{"compound": "amorphous InGaZnO4", "system": "Zn atom (bonded to 4 O at 1.84 to 2.06 Å), melt-quench model no. 1, without defects", "method": "HSE06 on r²SCAN geometries", "remark": "such values missed their lab check; a learned potential made the glass", "⁶⁷Zn C_Q [MHz]": -29.0}